DFT results

| formula | functional | remark | reaction energy relative to isolated adsorbed species, without coadsorbate interactions [eV] |
|---|---|---|---|
| CNC(CH₃)NC(a) → CH₃CNC(a) + CN(a) on the rhodium (111) surface | rev-vdW-DF2 | not checked against measurements | 1.34 |
| CHCHO(a) → HCO(a) + CH(a) on the ruthenium (101̄1) surface | optB88-vdW//rev-vdW-DF2 | not checked against measurements | -0.78 |